Simulation summary

At the HISS level, Os on Ti's site in rutile TiO2 in P42/mnm (net spin 2 μB at charge 0 and 1 μB at charge -1) (remark: depends on the cell's size; the host also self-traps holes; such values missed their lab check) shows a vertical emission energy if radiative (hole capture at charge -1) of 2.59 eV and a vertical photoionization energy (hole release from charge 0) of 4.11 eV.
According to HSE06, the Sb$_{\mathrm{La}}$ defect in hexagonal lanthanum(III) oxide in P$\bar{3}$m1, no. 164 (spin magnetic moments of 0 and 1 μB in charge states +2 and +1, respectively, metastable in charge state +2) (remark: one charge is never the lowest (negative U); the host also self-traps holes; such energies were too low in their lab check) has a vertical emission energy if radiative (hole capture at charge +1) of 0.56 eV and a vertical photoionization energy (hole release from charge +2) of 3.67 eV.
At the DD-r²SCAN level, the Zn$_{\mathrm{Si}}$–Zn$_{\mathrm{Si}}$ center in c-elemental silicon (total magnetic moment 1 μB for q = -1 and 0 μB for q = -2) (remark: such values missed their lab check) shows a vertical emission energy if radiative (electron capture at charge -1) of 0.52 eV, a vertical photoionization energy (electron release from charge -2) of 0.61 eV, a vertical emission energy if radiative (hole capture at charge -2) of 0.54 eV and a vertical photoionization energy (hole release from charge -1) of 0.63 eV.
At the HISS level, the Cd$_{\mathrm{C}}$ defect in diamond (carbon) (total magnetic moment 2 μB for q = 0 and 1 μB for q = -1) (remark: such values missed their lab check) shows a vertical emission energy if radiative (electron capture at charge 0) of 3.03 eV, a vertical photoionization energy (electron release from charge -1) of 3.31 eV, a vertical emission energy if radiative (hole capture at charge -1) of 2.71 eV and a vertical photoionization energy (hole release from charge 0) of 2.99 eV.
At the HISS level, Ag on Ga's site in zinc-blende GaAs in F-43m (net spin 2 μB at charge 0 and 1 μB at charge -1) (remark: such values missed their lab check) shows a vertical emission energy if radiative (electron capture at charge 0) of 1.21 eV, a vertical photoionization energy (electron release from charge -1) of 1.46 eV, a vertical emission energy if radiative (hole capture at charge -1) of 0.26 eV and a vertical photoionization energy (hole release from charge 0) of 0.51 eV.
According to HSE06, the Ti$_{\mathrm{Hf}}$–H$_{\mathrm{i}}$ center in baddeleyite-type hafnium dioxide (spin magnetic moments of 0 and 1 μB in charge states -1 and -2, respectively, metastable in charge state -2) (remark: one charge is never the lowest (negative U); the pair isn't bound at some charges; such energies were too low in their lab check) has a vertical emission energy if radiative (electron capture at charge -1) of 0.13 eV and a vertical photoionization energy (electron release from charge -2) of 2.53 eV.
According to HSE06, the Ge$_{\mathrm{Al}}$–V$_{\mathrm{O}}$ center in sapphire (aluminium oxide) (spin magnetic moments of 0 and 1 μB in charge states +3 and +2, respectively, metastable in charge state +3) (remark: one charge is never the lowest (negative U); the pair isn't bound at some charges; such energies were too low in their lab check) has a vertical emission energy if radiative (electron capture at charge +3) of 4.07 eV, a vertical photoionization energy (electron release from charge +2) of 7.50 eV, a vertical emission energy if radiative (hole capture at charge +2) of 0.61 eV and a vertical photoionization energy (hole release from charge +3) of 4.04 eV.
At the HISS level, vanadium replacing Si in 3C-carborundum in F$\bar{4}$3m, no. 216 (total magnetic moment 1 μB for q = 0 and 2 μB for q = -1) (remark: such values missed their lab check) shows a vertical emission energy if radiative (electron capture at charge 0) of 0.22 eV, a vertical photoionization energy (electron release from charge -1) of 1.06 eV, a vertical emission energy if radiative (hole capture at charge -1) of 1.69 eV and a vertical photoionization energy (hole release from charge 0) of 2.53 eV.